DFT results

* SbGaS2Se (Cm, monoclinic): HSE theoretical smallest valence-to-conduction band gap at the same k-point 1.700 eV
* Be3Mg3SeTe5 (P3m1, trigonal): GGA-PBEsol (remark: doubtful) m_e* 0.22 m_e
* Ir5CuAl4 (P4/mmm), -1% biaxial strain in the (001) plane: r²SCAN volume 13 Å³/atom
* CoAg2Cu2 (I4/mmm, tetragonal), (001) biaxial strain, ε = -1%: GGA-PBEsol volume 13 Å³/atom
* CuInSeS (Cc, monoclinic), ordered, space group P1, 67% unlike pairs: r²SCAN energy relative to the ordered Cc structure -0.008 meV/atom
* Lu3BiO6 (R-3, rhombohedral): SevenNet-0 (machine-learned potential) bulk modulus B 139 GPa
* Ag7Cu (Cmmm): r²SCAN DOS within ~0.2 eV of E_F 0.241 states/eV per atom
* Ti2PdNiSi4 (Pm, monoclinic): PET-OMat-S (machine-learned potential) heat of formation -0.5 eV/atom